DFT results

With r2SCAN with HSE06 band edges, we obtain for the Zr_Lu defect in LuBiO₃ (C2/c) (4c position, (x, y, z) = (0.25, 0.25, 0)) a number of unpaired electrons per defect of charge +1 of 0.00, a number of unpaired electrons per defect of charge 0 of 1 and a number of unpaired electrons per defect of charge -1 of 0.00.
Calculations on the K_Ba defect in BaB₂Se₄ (Cc) with r2SCAN+rVV10 with HSE06 band edges (remark: further charges may be stable) yield a number of unpaired electrons per defect of charge 0 of 1 and a number of unpaired electrons per defect of charge -1 of 0.00.